DFT results

r2SCAN+D3(BJ)-ATM predicts that zirconium disulphide (R-3m, #166) has a hole mass (harmonic mean over directions) of 0.808 m_e.
r2SCAN+D3(BJ) gives an atomically thin sheet of Mo2SSeTe2 (Cm, #8) (thickness 1 layer) (remark: doubtful) a hole mass (harmonic mean over directions) of 1.318 m_e.
mBJ predicts that Ag2Ga2SeTe3 (C2) has a hole mass (harmonic mean over directions) of 0.319 m_e.
r2SCAN+rVV10 predicts that BeZn3S4 (I-42m) has a hole mass (harmonic mean over directions) of 0.444 m_e.